Calculated properties

K3SiH7 (P4/mbm) by SevenNet-l3i5 (machine-learned potential) → atomic volume 16.1 A^3/atom
V5W3Pd4 (Imm2) by DFT (PBEsol) (remark: doubtful: the average over energy may be far from the value at the Fermi level itself, and can even change the other way) → DOS within ~0.4 eV of EF 0.842 states/eV per atom
AgSnZr₆ (Pm3̄) by PET-OMAD-S (machine-learned potential) → lowest zone-centre optic mode frequency (negative when imaginary) 92.38 cm⁻¹
chromium monoboride (CrB) (Cmcm), [001]–[100] shear strain: +1.5% by hybrid DFT (HSE06) → computed band gap 0.00 eV; vs expt.: unstrained CrB (orthorhombic, Bf type, Cmcm): band gap 0 eV (metallic, no gap)
K2Cd (P6/mmm) by r²SCAN+SOC → heat of formation 0.12 eV/atom
Rb2NaFeBr6 (Fm-3m) by DFT (PBEsol) (remark: not the ground state; without LO-TO splitting) → highest phonon wavenumber at q = 0 (without LO–TO splitting) 183 cm⁻¹
BaCa₃Ge₄O₁₂ (Pm), (100) in-plane biaxial strain of -3.6% by LC-ωPBE → computed smallest direct gap 9.174 eV
Se₈Sn₃Zr (Cm) by rev-vdW-DF2 → heat of formation -0.56 eV/atom